Formula	System	Theory	Remark	Zero-point correction to the reaction energy [eV]
otherwise clean Si(001)-2×1	reaction AsH2* → AsH* + H* (decomposition of an adsorbed fragment; the group's H moves to a surface Si atom that is bonded to its site, and its As atom bonds to a surface Si atom that is bonded to its site) at neighbouring atoms of two dimers in one row (Si-AsH2 and Si-H), 2.36 nm² cell	r2SCAN+rVV10	a state with two lone dangling bonds may have a lower, spin-polarized form; the reference surface isn't in its lowest form	0.01